Simulation summary

DFT (r2SCAN) predicts that antimony replacing phosphorus (Sb_P) in LaRu2P2 [No. 139] (1 in 10) has a density of states within about 0.4 eV of the Fermi level of 0.464 states/eV per atom. DFT (LDA) gives AuLiGa [No. 216] a density of states within about 0.4 eV of the Fermi level of 0.409 states/eV per atom. DFT (r2SCAN) predicts that NbZrCN [P3m1] has a density of states within about 0.4 eV of the Fermi level of 0.206 states/eV per atom. DFT (PBEsol) predicts that BaAl4 [I4/mmm] has a density of states within about 0.4 eV of the Fermi level of 0.287 states/eV per atom. DFT (PBEsol) predicts that ScTaB4 [No. 47] has a density of states within about 0.4 eV of the Fermi level of 0.111 states/eV per atom. DFT (PBEsol) gives ordered PdTe0.25Se1.75 [No. 156] a density of states within about 0.4 eV of the Fermi level of 0.413 states/eV per atom and an energy of mixing from PdTe2 and PdSe2 in the P-3m1 structure of 3.305 meV/atom. DFT (LDA) predicts that aluminum replacing germanium (Al_Ge) (site 6 of 6) in ordered Sn0.4Ge0.6 [No. 8] (1 in 18) has a density of states within about 0.4 eV of the Fermi level of 0.127 states/eV per atom. DFT (PBEsol) gives Ba2LaCu3O6 [No. 123] a density of states within about 0.4 eV of the Fermi level of 0.253 states/eV per atom. r2SCAN+rVV10 gives Pt2Ni2SiGe3 [No. 6] a density of states within about 0.4 eV of the Fermi level of 0.319 states/eV per atom. DFT (PBE) predicts that AlCu [No. 166] has a density of states within about 0.4 eV of the Fermi level of 0.326 states/eV per atom. DFT (PBEsol) predicts that a 2D sheet of PdNb2SeS5 has a density of states within about 0.4 eV of the Fermi level of 0.196 states/eV per atom and an energy of mixing from PdNb2S6 and PdNb2Se6 as such sheets of 4.148 meV/atom. DFT (PBE) gives gold replacing ruthenium (Au_Ru) (site 2 of 6) in Ru2IrCo [No. 156] (16.7% Au) a density of states within about 0.4 eV of the Fermi level of 1.112 states/eV per atom, a spin polarisation near the Fermi level of -1.68 %, a net spin moment of the cell of 4.745 μB and a largest spin moment on one atom of 1.794 μB. DFT (PBEsol) predicts that ZnCuAl4O8 [F-43m] (remark: doubtful) has a density of states within about 0.4 eV of the Fermi level of 0.237 states/eV per atom and a spin polarisation near the Fermi level of -80.58 %. optB86b-vdW predicts that antimony replacing silicon (Sb_Si) (site 2 of 2) in V6Ni16Si7 G-phase (1 in 7) has a density of states within about 0.4 eV of the Fermi level of 0.956 states/eV per atom, a spin polarisation near the Fermi level of 15.61 %, a net spin moment of the cell of 8.362 μB and a largest spin moment on one atom of 1.043 μB. LDA+SOC gives YS [No. 71] a density of states within about 0.4 eV of the Fermi level of 0.426 states/eV per atom. DFT (PBEsol) predicts that a neutral Sn vacancy in Mg3Sn [P63/mmc] (24-atom cell) has a density of states within about 0.4 eV of the Fermi level of 0.429 states/eV per atom. DFT (PBEsol) predicts that RuCoSi [No. 189] has a density of states within about 0.4 eV of the Fermi level of 1.094 states/eV per atom, a spin polarisation near the Fermi level of -40.77 % and a largest spin moment on one atom of 1.270 μB. PW91 gives TiWN [No. 156] a density of states within about 0.4 eV of the Fermi level of 0.422 states/eV per atom. rVV10 predicts that bismuth replacing tellurium (Bi_Te) in NbWSe3Te [No. 156] (11.1% Bi) has a density of states within about 0.4 eV of the Fermi level of 0.398 states/eV per atom. DFT (LDA) gives AgPd3 [No. 221] a density of states within about 0.4 eV of the Fermi level of 0.940 states/eV per atom. r2SCAN+D3(BJ) gives Sc substituting for Ti (14-fold site) in Ti3Ta3Ru4Cu2 [P-3m1] (8.33% Sc) a density of states within about 0.4 eV of the Fermi level of 0.492 states/eV per atom. RPBE gives Ni3Sn2Sb2 [No. 12] (under -1% of biaxial strain in the (001) plane (on the ordered crystal's own axes)) a density of states within about 0.4 eV of the Fermi level of 0.452 states/eV per atom. DFT (PBE) predicts that MoPt2-type VNi2 has a density of states within about 0.4 eV of the Fermi level of 0.813 states/eV per atom. DFT (PBEsol) predicts that a neutral silicon-on-germanium antisite (Si_Ge) (site 1 of 2) in Si2CGe [No. 160] (32-atom cell) has a density of states within about 0.4 eV of the Fermi level of 0.205 states/eV per atom.